Computed values

r²SCAN run on Mo2Rh5Pt2 (C2/m) finished: Mo 4d orbital occupancy per atom = 5.0, occupied Mo 4d band center relative to the Fermi level = -3.27 eV, Rh 4d orbital occupancy per atom = 8.2, occupied Rh 4d band center relative to the Fermi level = -3.14 eV, Pt 5d orbital occupancy per atom = 8.9, occupied Pt 5d band center relative to the Fermi level = -3.78 eV
r2SCAN+U run on trigonal NiPtGeO6 (P-31c) finished: Ge 4p orbital occupancy per atom = 0.8, occupied Ge 4p band center relative to the Fermi level = -5.33 eV, O 2p orbital occupancy per atom = 4.9, occupied O 2p band center relative to the Fermi level = -3.57 eV
r²SCAN run on tetragonal NdB4 (P4/mbm) finished: Nd 5d orbital occupancy per atom = 2.0, occupied Nd 5d band center relative to the Fermi level = -3.82 eV, B 2p orbital occupancy per atom = 2.4, occupied B 2p band center relative to the Fermi level = -4.92 eV
r2SCAN+rVV10 run on hexagonal Y6AuBi2 (P-62m) finished: Y 4d orbital occupancy per atom = 2.1, occupied Y 4d band center relative to the Fermi level = -1.84 eV, Au 5d orbital occupancy per atom = 9.4, occupied Au 5d band center relative to the Fermi level = -5.22 eV, Bi 6s orbital occupancy per atom = 1.6, occupied Bi 6s band center relative to the Fermi level = -11.54 eV
r²SCAN run on monoclinic Sc8SbTe3 (Pm) finished: Te 5s orbital occupancy per atom = 1.7, occupied Te 5s band center relative to the Fermi level = -12.72 eV, Te 5p orbital occupancy per atom = 4.6, occupied Te 5p band center relative to the Fermi level = -4.46 eV
r2SCAN+rVV10 run on monoclinic Ag2PbCl4 (C2/m) finished: Ag 4d orbital occupancy per atom = 9.9, Ag 4d-band center vs. VBM (occupied states) = -1.97 eV, Pb 6s orbital occupancy per atom = 2.0, Pb 6s-band center vs. VBM (occupied states) = -6.31 eV, Pb 6p orbital occupancy per atom = 1.2, Cl 3p orbital occupancy per atom = 5.5
r2SCAN+rVV10 run on Na3PaNp2Te6 (C2/m) finished: Te 5s orbital occupancy per atom = 1.7, occupied Te 5s band center relative to the Fermi level = -11.71 eV, Te 5p orbital occupancy per atom = 4.6, occupied Te 5p band center relative to the Fermi level = -3.32 eV
r²SCAN run on orthorhombic La3Au2Zn2Si4 (Immm) finished: Zn 3d orbital occupancy per atom = 9.9, occupied Zn 3d band center relative to the Fermi level = -7.94 eV, Si 3p orbital occupancy per atom = 3.3, occupied Si 3p band center relative to the Fermi level = -3.11 eV
r²SCAN run on orthorhombic La3Rh2Pd2Ge4 (Immm) finished: Pd 4d orbital occupancy per atom = 9.2, occupied Pd 4d band center relative to the Fermi level = -3.45 eV, Ge 4s orbital occupancy per atom = 1.3, occupied Ge 4s band center relative to the Fermi level = -8.96 eV, Ge 4p orbital occupancy per atom = 2.8, occupied Ge 4p band center relative to the Fermi level = -2.93 eV
r²SCAN run on orthorhombic CaAg7Ga5 (Imm2) finished: Ag 4d orbital occupancy per atom = 9.8, occupied Ag 4d band center relative to the Fermi level = -5.33 eV, Ga 4s orbital occupancy per atom = 1.2, occupied Ga 4s band center relative to the Fermi level = -6.89 eV, Ga 4p orbital occupancy per atom = 2.6, occupied Ga 4p band center relative to the Fermi level = -3.78 eV
r2SCAN+U run on YCoB5O10 (P21/c) finished: O 2p orbital occupancy per atom = 4.9, O 2p-band center vs. VBM (occupied states) = -3.63 eV
r2SCAN+U run on NaMnFe2(PO4)3 (C2/c) finished: Mn 3d orbital occupancy per atom = 5.2, Mn 3d-band center vs. VBM (occupied states) = -1.84 eV, Fe 3d orbital occupancy per atom = 5.6, Fe 3d-band center vs. VBM (occupied states) = -6.67 eV, P 3p orbital occupancy per atom = 1.0, P 3p-band center vs. VBM (occupied states) = -6.05 eV